Calculated properties

crystal	symmetry	theory	splitting between the top valence band and the next same-spin band [eV]
MoAlSbO$_{6}$	P$\bar{3}$1c, No. 163	r2SCAN	0.00
V$_{6}$O$_{11}$F	P1, No. 1	r2SCAN+U	0.40